- (10-11)-oriented Au<sub>2</sub>La surface [P6/mmm], 10.8 Å film: PBEsol D(E) averaged from about 0.2 eV below to about 0.2 eV above E<sub>F</sub> 0.786 states/eV per atom
- Hf2Ti4SiGeO16 [I222]: RPBE (remark: doubtful: it includes the strain energy of another functional's geometry) E<sub>f</sub> -2.7 eV/atom
- ScVAlAs [Pmn21], (100) surface, 7.5 Å film: PBEsol average nearest-neighbour interatomic distance 2.540 Å, geometric slab thickness excluding atomic radii 6.126 Å, closest atom–atom distance 2.423 Å
- SnCdIBr<sub>3</sub> [Cm]: rev-vdW-DF2 density ρ 4.974 g/cm^3, average nearest-neighbour interatomic distance 2.869 Å, unit-cell parameter a 13.11 Å, cell parameter along the b axis 4.187 Å, lattice parameter c 7.402 Å, angle β between the conventional lattice vectors a and c 100.8 deg